First-principles data

We ran PBEsol on the (11-20) surface of Mg4Pd3Au [R-3m] (6.7 Å film) and found that its electron work function is 4.15 eV.
When a (110)-oriented surface of tetragonal NbPd [P4/mmm] (t_film = 5.9 Å) is calculated with r2SCAN, the electron work function is 4.30 eV.